DFT results

| formula | system | method | remark | isotropic ³¹P hyperfine coupling a [MHz] | axial ³¹P hyperfine coupling b (A∥ = a + 2b) [MHz] |
|---|---|---|---|---|---|
| gallium phosphide | Si-Si pair (Si_Ga–Si_Ga), charge +1, spin 1/2, about C2v symmetry, nucleus: P with 2 Si at 2.30 to 2.31 Å and 2 Ga at 2.42 Å, 2.3 Å from the atom with the most spin | DD-PBE0 on HSE06 geometries | the isotropic part lacks core polarization | 698 | -17.9 |
| indium phosphide | antisite P on the In sublattice (P_In), charge +1, spin 1/2, about C3v symmetry, nucleus: P with 3 In at 2.56 to 2.57 Å and 1 P at 2.61 Å, with the most spin | DD-PBE0 on HSE06 geometries | its structure isn't quite that of the measured centre; the isotropic part lacks core polarization | 662 | 98.9 |